Na4Br3Cl (space group Amm2) | DFT-PBEsol | mean atomic volume 34.8 Å³/atom
MgB2C2 (space group Pnnm) | DFT-r2SCAN | mean atomic volume 9.2 Å³/atom
Ga2Al2N2AsSb (space group Pmm2) | DFT-PBEsol | mean atomic volume 17.7 Å³/atom
half-Heusler RuZrTe | PET-OMat-S (machine-learned potential) | mean atomic volume 21.0 Å³/atom